SevenNet-0 (machine-learned potential) gives SnZr2SiO8 (I-4m2) an elastic constant C44 of 37.70 GPa, a Poisson's ratio ν_H in the Hill approximation of 0.352, a polycrystalline longitudinal sound velocity of 7.221 km s⁻¹, a transverse sound velocity v_t of the polycrystalline aggregate of 3.446 km s⁻¹ and a Debye temperature from elastic constants of 496.9 K.

MACE-MPA-0 (machine-learned potential) predicts that TiZrBiNaO6 (Cm) has a bulk modulus K of 56 GPa.

HSE06@PBE gives the (0001) surface of α-Ga2O3 (R-3c) (6.7 Å film) an ionization potential of 8.50 eV.

PBE+D3(BJ) gives Bi4O4BrCl3 (I4mm) a ΔE_f of -1.37 eV atom⁻¹.